When the reaction Hf* + NbCl5(g) → [1 Nb in Hf's place, with 1 Cl adsorbed]* + HfCl4(g) at a top Hf atom (originally bonded to 5 O) on bare amorphous HfO₂ surface (cell area 1.19 nm²) is calculated with HSE06-D3(BJ)//r²SCAN+rVV10 (remark: not checked against measurements; one patch of a glass that a learned potential made), the ΔE_conv is -1.51 eV. When the reaction Ti* + MoF6(g) → [1 Mo in Ti's place, with 2 F adsorbed]* + TiF4(g) at a top Ti atom (originally bonded to 5 O) on (110) face of rutile TiO₂ without adsorbates (cell area 1.15 nm²) is calculated with rev-vdW-DF2//r²SCAN+rVV10 (remark: not checked against measurements; sensitive to the slab's thickness), the ΔE_conv is -2.19 eV. When the reaction Zn* + WCl6(g) → [1 W in Zn's place, with 4 Cl adsorbed]* + ZnCl2(g) at a top Zn atom (originally bonded to 3 O) on bare wz-ZnO(101̄0) (cell area 1.34 nm²) is calculated with r²SCAN+rVV10 (remark: not checked against measurements; a state may be metastable), the ΔE_conv is -5.83 eV. We ran HSE06-D3(BJ)//r²SCAN+rVV10 on the reaction Sn* + SiF4(g) → [1 Si in Sn's place]* + SnF4(g) at a top Sn atom (originally bonded to 5 O) on (110) face of rutile SnO₂ without adsorbates (cell area 1.29 nm²) (remark: not checked against measurements; sensitive to the slab's thickness) and found that its ΔE_conv is 3.34 eV. When the reaction In* + AlCl3(g) → [1 Al in In's place]* + InCl3(g) at a top In atom (originally bonded to 5 O) on bare bixbyite In2O3(111) (1.78 nm² cell) is calculated with ωB97M-V//r²SCAN+rVV10 (remark: not checked against measurements), the ΔE_conv is -0.85 eV.